Calculations on CH₃C(CH)O adsorbed on the (100) facet of RuAl with Al as the terminating layer with optB88-vdW//rev-vdW-DF2 (remark: the same calculation in rev-vdW-DF2 missed its lab check) yield a formation energy (against CH4(g), H2O(g) and H2(g)) of 1.59 eV. Calculations on an O dangling bond (backed by one Si) near the interface of SiO2 on Si(001) under 1.5% biaxial tension (in the amorphous SiO₂, 5.4 Å away from interface 1) with hybrid DFT (HSE06) (remark: one site in one model) yield a net spin moment (charge state -1) of 0.00 μB, a length of the O atom's shortest bond, to Si (charge state -1) of 1.533 Å and an intrinsic atomic orbital (IAO) charge of the O atom (charge state -1) of -1.06 e. Calculations on Al on Si's site next to interstitial Na in diamond cubic Si in Fd-3m (charge 0, atom: Al with 4 Si at 2.36 to 2.51 Å and 1 Na at 2.53 Å, part of the defect) with PBEsol ΔSCF on r2SCAN geometries (remark: such values missed their lab check, which had only other elements; one k-point can split like atoms by about 0.3 eV) yield a core-level Al 2p binding-energy shift (relative to Al on Si's site at charge -1) of 0.58 eV. Calculations on an In atom (bonded to 4 O and 1 H; to 5 O without the defect; 2.35 Å from the defect) at an O vacancy holding one H (charge +1; as H on metal; the missing O was bonded to 1 In, 2 Ga and 1 Zn; nearest metals Ga at 1.7 Å, In at 2.5 Å, Ga at 2.6 Å, Zn at 2.7 Å and Ga at 3.4 Å) in low-density amorphous structure of InGaZnO₄ at 5.53 grams per cubic centimetre with HSE06 on r2SCAN geometries (remark: such values missed their lab check, which had only other elements; a learned potential made the glass) yield a quadrupole coupling C_Q of ¹¹⁵In of -249 MHz. With ωB97M-V/C-PCM//B3LYP-D4 with no outer waters and a literature proton hydration energy, we obtain for the aqueous half-reaction [MnF(H2O)5]²⁺ + e⁻ ⇌ [MnF(H2O)5]⁺ (remark: the same calculation in ωB97M-V/SMD missed its lab check) a standard reduction potential vs SHE of 2.10 V. With DFT (LDA), we obtain for wurtzite AlN with Ca on 33.3% of the cation sites and V on 16.7% of the cation sites (stress-free, one quasi-random Al24Ca16V8N48 cell, single domain) (remark: not checked against measurements) an elastic constant C11 of 171 GPa, an elastic constant C12 of 73 GPa, an elastic constant C13 of 94 GPa, an elastic constant C33 of 186 GPa and an elastic constant C44 of 38 GPa. With PBE0-D3(BJ) on r2SCAN+rVV10 geometries, we obtain for the reaction Si-N + H2O → Si-OH + H-N of one molecule with one Si-N bond in Si₂N₂O in the amorphous state (attack at the Si of one SiN4 unit, 1.75 Å bond taken as typical, leaving N shared by 3 Si at 109° and 121° to this bond) (remark: a learned potential made the glass; the attacked bond doesn't fully break) a theoretical gap of the cell at Γ (at the transition state) of 5.73 eV and a theoretical gap of the cell at Γ (in the product) of 5.63 eV. Calculations on the first-order saddle point on the gas-phase potential energy surface for WCl₅ + Si(NH₂)(OSiH₃)₃ → W(NH₂)Cl₄ + SiCl(OSiH₃)₃ (doublet path; second reactant: a molecular model of an amino group on oxide; surface modeled: silicon oxynitride) with ωB97X-D3(BJ) yield a magnitude of the imaginary frequency of 217 cm-1, a total Hirshfeld charge on the first reactant's atoms of 0.00 e and a net spin population on the first reactant's atoms of 1.00. Calculations on the electron-attachment-induced cleavage of vapor-phase InCl(OH)₂ into neutral In(OH)₂ and the atomic chlorine anion with ωB97M-V//ωB97X-D3(BJ) (remark: not checked against measurements) yield a thermochemical threshold energy at 0 K of 0.20 eV. With RPBE, we obtain for the Σ57 (227)[1-10] symmetric tilt grain boundary in fcc Cu (remark: not checked against measurements; a lower structure may exist) a work of separation of 2.20 J/m². Calculations on near-interfacial V_O in an amorphous Al₂O₃/InGaZnO₄ bilayer, both layers amorphous (in the amorphous Al₂O₃, 1.2 Å away from interface 1) with DFT (r2SCAN) (remark: one site in one model; one charge is only metastable; includes a wider rearrangement of the stack; a lower structure may be missing; the same calculation in HSE06 missed its lab check) yield a transition level above valence band of amorphous InGaZnO4 (+2/+1) of 3.09 eV and a transition level above valence band of amorphous InGaZnO4 (+2/0) of 2.30 eV. With DFT (r2SCAN), we obtain for an O atom (bonded to 3 In and 1 Zn at 2.08 to 2.19 Å) in a-InGaZnO (In:Ga:Zn = 2:3:1) (quenched, defect-free, sample ID 1) (remark: such values missed their lab check; a learned potential made the glass) a quadrupole coupling C_Q of ¹⁷O of 3.15 MHz and a field-gradient asymmetry η of 0.33. Calculations on solid Pb(C9H10NS2)2 (C9H10NS2 has SMILES CN(Cc1ccccc1)C(=S)[S-]) (molecular solid, P2/c, 2 f.u. per primitive cell) with rev-vdW-DF2 yield a mean Pb-S bond length of 2.833 Å, a shortest intermolecular H-H contact of 2.08 Å, a shortest intermolecular C-H contact of 2.72 Å, a shortest intermolecular C-C contact of 3.29 Å and a shortest intermolecular Pb-S contact of 3.71 Å. With RPBE//rev-vdW-DF2, we obtain for cyclo[C(CHCH2)CHCHCHCH] adsorbed on Ru(0001) (remark: the same calculation in rev-vdW-DF2 missed its lab check) a formation energy (against CH4(g) and H2(g)) of 7.58 eV. Calculations on an added Ru atom in a-SiBCN (8% H) (lowest-energy site per supercell, averaged over supercells) with HSE06 on r2SCAN geometries (remark: not checked against measurements; the glass is a bond-switching model; the guest binds to a flaw of the glass in some cells; charge or spin leaves the guest in some cells; this method may prefer other sites; inside a band) yield a transition level above valence band (+4/+3) of -0.69 eV. With HSE06 on r2SCAN geometries, we obtain for an O atom (bonded to 2 In and 1 Ga; 2.63 Å from the defect) at interstitial H (charge -1; as H on metal; nearest metals Ga at 1.8 Å, In at 1.8 Å, In at 2.9 Å, Ga at 3.0 Å and Ga at 3.3 Å) in amorphous InGaO_x (In/Ga = 2/1) (remark: such values missed their lab check; a learned potential made the glass; usually not the lowest form at this charge; the sign means little, as η is near 1) a quadrupole coupling C_Q of ¹⁷O of -4.16 MHz. Calculations on perovskite SrTiO3 with 2 Zr for Ti in 8 formula units (one quasi-random cell, stress-free, space group Cc, pseudocubic axes a ≤ b ≤ c, single domain at 0 K and fixed strain) with DFT-PBEsol (remark: the same calculation in r2SCAN+rVV10 missed its lab check; seems to include a switch that may be irreversible; the cell is polar, so this may be a frozen ferroelectric's response; omits the quantum motion that keeps real SrTiO3 non-polar) yield a permittivity between fields of ±1 MV/cm (along b) of 189, a polarization induced by 1 MV/cm (along b, in the stiffer sense) of 7.98 μC/cm², an energy density stored at 1 MV/cm (along b, in the stiffer sense) of 3.49 J/cm³, a polarization induced by 1 MV/cm (along b, in the softer sense) of 25.24 μC/cm² and an energy density stored at 1 MV/cm (along b, in the softer sense) of 3.55 J/cm³. Calculations on randomly located boron interstitial defects (B_i) in iridium in No. 225 (5.8 defects per 100 lattice sites, static lattice, directionally averaged) with LDA + Kubo-Greenwood on PBEsol geometries (remark: not checked against measurements; spin-orbit coupling, which is left out, would probably raise it) yield a residual resistivity of 10.5 μΩ cm and a residual resistivity per defect concentration of 1.8 μΩ cm per % of sites. Calculations on an isolated neutral In–Sb atom pair (different orbitals for different spins, lowest state found) with scalar-relativistic MP2 (remark: less sure, as one determinant describes the pair poorly; unlike r2SCAN's) yield a net number of unpaired spins (0.9 Å apart) of 2. Calculations on Fe_Si in quartz (silicon(IV) oxide) in No. 154 (charge -2, spin 2, about C2 symmetry, nucleus: Si with 4 O at 1.56 to 1.65 Å, 3.11 Å from the atom with the most spin, mean of 2 alike) with PBEsol on HSE06 geometries yield a net spin on the atom (in its Voronoi cell) of 0.011 electrons. With hybrid DFT (HSE06), we obtain for V_N-Hᵢ in wurtzite aluminium nitride in No. 186 (charge -1, spin 1/2, about C1 symmetry, nucleus: N with 4 Al at 1.85 to 1.94 Å, 4.85 Å from the atom with the most spin) a principal ¹⁴N hyperfine value (smallest in size) of 14.6 MHz, a principal ¹⁴N hyperfine value (middle in size) of 14.7 MHz, a principal ¹⁴N hyperfine value (largest in size) of 19.1 MHz and a core-polarization part of the isotropic ¹⁴N hyperfine coupling of -1.13 MHz. With scalar-relativistic r2SCAN, we obtain for an isolated neutral Na–Ba atom pair (different orbitals for different spins, lowest state found) an expectation value of S² (0.5 Å apart) of 8.77, an expectation value of S² (0.6 Å apart) of 0.75, an expectation value of S² (0.7 Å apart) of 0.76, an expectation value of S² (0.8 Å apart) of 0.77, an expectation value of S² (0.9 Å apart) of 3.75 and an expectation value of S² (1 Å apart) of 0.88. With PBE0-D3(BJ), we obtain for the gas-phase reaction [La(SH)3]2 → 2 La(SH)3 (remark: not checked against measurements) a dissociation enthalpy at 298 K of 266.5 kJ/mol and a reaction entropy at 298 K and 1 bar of 199 J/(mol K). With r2SCAN + transition-state theory with a kT/h prefactor, we obtain for a Si dangling bond (two O neighbors and one Si neighbor) near the interface between SiO₂ and Si₀.₇₅Ge₀.₂₅(110) pseudomorphically strained to Si (1.4 Å into the amorphous SiO2 from interface 1, total charge 0, reaction: Si-H → bare Si + H on a nearby anion) (remark: one path at one site in one model; the same calculation in HSE06 missed its lab check) a log10 of the zero-point-corrected forward rate per second (at 125 °C) of -29.0, a log10 of the zero-point-corrected forward rate per second (at 400 °C) of -11.6, a log10 of the zero-point-corrected reverse rate per second (at 125 °C) of 4.3 and a log10 of the zero-point-corrected reverse rate per second (at 400 °C) of 8.1. With r2SCAN on HSE06 geometries, we obtain for Hᵢ in polar orthorhombic hafnium dioxide in No. 29 (charge 0, spin 1/2, about C1 symmetry, nucleus: Hf with 7 O at 2.04 to 2.32 Å and 1 H at 2.30 Å, 2.3 Å from the atom with the most spin) (remark: hardly checked against measurements for such a metal; this charge is never the stable one; the electron may be partly the host's own; the orbital term is left out, and may be large; the isotropic part lacks core polarization) an isotropic ¹⁷⁷Hf hyperfine coupling a of -15.4 MHz and an axial ¹⁷⁷Hf hyperfine coupling b (A∥ = a + 2b) of 2.04 MHz. Calculations on Ga-site Sn with added H close to the a-SiO₂/a-InGaZnO₄ interface (in the amorphous InGaZnO₄, 6.3 Å away from interface 1) with hybrid DFT (HSE06) (remark: one site in one model; an unsure charge correction; not checked against measurements) yield a binding energy (positive if bound) relative to a free H atom (Fermi level at the VBM of amorphous InGaZnO4) of 5.39 eV, a binding energy (positive if bound) relative to a free H atom (Fermi level at mid-gap of amorphous InGaZnO4) of 4.08 eV and a binding energy (positive if bound) relative to a free H atom (Fermi level at the CBM of amorphous InGaZnO4) of 2.77 eV. Calculations on the reaction Sc(CH3NC(CH3)NCH2)(Me-amd)2* → Sc(Me-amd)2* + CH3NC(CH3)NCH2* on Sc/Si-terminated ScSi(010) (axes c < a < b) (Me-amd: N,N'-dimethylacetamidinate) with harmonic transition-state theory on rev-vdW-DF2 (remark: this method missed its lab check on barriers; the program warned about an electronic state) yield a log10 of the forward rate constant in s⁻¹ (200 °C) of 4.2, a log10 of the forward rate constant in s⁻¹ (300 °C) of 5.5, a log10 of the forward rate constant in s⁻¹ (400 °C) of 6.4 and a log10 of the backward rate constant in s⁻¹ (300 °C, per site at unit coverages) of 1.8. With DFT-PBEsol, we obtain for tantalum(III) nitride in No. 187 (WC-type phase, preloaded to 2 GPa in hydrostatic tension, then stretched along [0001], other stresses kept at their preload values, stress and strain measured from the preloaded state) (remark: past the first instability in r2SCAN) a true tensile stress (at 32.5% tensile strain) of 115.4 GPa, a true tensile stress (at 35% tensile strain) of 113.9 GPa and a true tensile stress (at 37.5% tensile strain) of 111.1 GPa. Calculations on hydroxylated MgO(111), with 13.1 bridging OH per nm² with HSE06//r2SCAN+rVV10 (remark: a thin slab's edges, which may be those of its other face) yield a valence band maximum relative to the vacuum level of -4.51 eV. With PBEsol (partly with r2SCAN force constants) + T-matrix and Boltzmann transport, we obtain for Liᵢ in zinc blende GeSi in No. 216 (modeled as ordered, q = +1 defects at 1E20/cm³, no phonon scattering by electrons or holes) (remark: the same calculation in r2SCAN missed its lab check on dopants that give free carriers; the real, disordered material conducts heat much less well) a lattice thermal conductivity at 300 K (with only the defect's force-constant change, as if it had no mass) of 90.8 W/(m K). Calculations on the aqueous equilibrium [NbO(OH)4(H2O)]⁻ + C6H8O7 ⇌ [Nb(C6H5O7)(OH)3]⁻ + 3 H2O (ligand, in any protonation state: citrate) with ωB97M-V/SMD//B3LYP-D4 with no outer waters (remark: not checked against measurements, and ωB97M-V/SMD's mean absolute error on binding constants is 8.1 log units) yield a log10 of the equilibrium constant at 25 °C of 16.7 and a standard Gibbs energy of reaction at 25 °C of -95.5 kJ/mol. Calculations on *SiCl₂N(C(CH₃)(NCH₃))(CH₃) → *Me-amd + *SiCl₂ on RuSi(110) (CsCl type, Ru/Si-term.) (Me-amd: N,N'-dimethylacetamidinate) with harmonic transition-state theory on rev-vdW-DF2 (remark: this method missed its lab check on barriers; a lower minimum than the products' lies just after the saddle) yield a log10 of the backward rate constant in s⁻¹ (300 °C, per site at unit coverages) of 9.5.